Crystal; Space group; Functional; Remark; Mixing enthalpy with respect to P4/nmm HfTe and P4/nmm SnTe [meV/atom]
HfSnTe2; P4mm; r2SCAN+rVV10; doubtful: the cell and its end members may not have kept one structure; 218.1